lithium-doped ZnTe (F-43m) with a dopant concentration of 5.6×10²⁰ atoms/cm³ (3.12% of the zinc replaced) (neutral dopants in a periodic supercell, lattice constants fixed at the undoped r2SCAN+rVV10 values, without SOC) was studied in LAK on r2SCAN geometries (remark: not checked against measurements), where its free-hole-to-acceptor ratio p/N_A equals 1.
silicon-doped GaP (F-43m) with a dopant concentration of 7.7×10²⁰ atoms/cm³ (3.12% of the phosphorus replaced) (periodic neutral impurities, r2SCAN lattice of the undoped host, spin-orbit coupling neglected) was studied in TASK on r2SCAN geometries (remark: not checked against measurements), where its free-hole-to-acceptor ratio p/N_A equals 1.